Simulation summary

compound  symmetry  functional  relative energy E_rel (reference: I-42m structure) [meV/atom]
copper zinc titanium sulfide Cu2ZnTiS4  I-4, No. 82  MACE-MPA-0 (machine-learned potential)  0.94